amorphous Ga-Zn-O with Ga:Zn = 2:1, O atom (bonded to 2 Ga and 1 Zn; 3.71 Å from the defect) at interstitial H (charge -1; as a hydroxyl; nearest metals Ga at 2.4 Å, Ga at 2.4 Å, Ga at 2.7 Å, Zn at 2.8 Å and Ga at 3.1 Å); r2SCAN (remark: not checked against measurements; a learned potential made the glass; metals trap two of the electrons; includes a lasting rearrangement of the glass; without the cell's charged background, about 0.2 eV higher per unit of positive charge; with the core hole its sign may differ); O 1s XPS binding energy shift (initial-state approximation) referenced to the mean of all O sites in the defect-free film: 0.10 eV; defect-induced initial-state shift in the O 1s binding energy of the same atom: -0.12 eV